Calculations on a dilute Sb dopant in cubic GeNb (P213, No. 198) with r²SCAN yield a solution enthalpy ΔH_sol of antimony of 0.17 eV, an enthalpy of solution of Sb at saturation of 0.36 eV and a change in crystal volume on incorporating a single antimony impurity of 5.9 Å3.

Calculations on a dilute Sb dopant in tetragonal CoIr8 (I4/mmm, No. 139) with r²SCAN yield a solution enthalpy ΔH_sol of antimony of 0.79 eV, an enthalpy of solution of Sb at saturation of 1.44 eV and a change in crystal volume on incorporating a single antimony impurity of 5.3 Å3.